Simulation summary

Ni3Si [Pm-3m], P trapped at a vacancy of Si, P next to 12 Ni; r2SCAN; Bader charge of P: -0.28 e; Bader volume of P: 12.6 Å³